- Rh4NiZn in C2/m, (010) surface, 11.8 Å film: hybrid DFT (HSE06) electronic DOS in a window of about ±0.2 eV centered on the Fermi energy 0.829 states/eV per atom
- ScZn3Zr2 in P4/mmm, tetragonal, (110) face, thickness t = 9.3 Å: DFT (PBEsol) electronic DOS in a window of about ±0.2 eV centered on the Fermi energy 1.023 states/eV per atom
- BaPd2P4 in I4/mmm: hybrid DFT (HSE06) electronic DOS in a window of about ±0.2 eV centered on the Fermi energy 0.194 states/eV per atom
- Al2La2Pd in C2/m, monoclinic, (110) face, thickness t = 8.4 Å: hybrid DFT (HSE06) electronic DOS in a window of about ±0.2 eV centered on the Fermi energy 0.572 states/eV per atom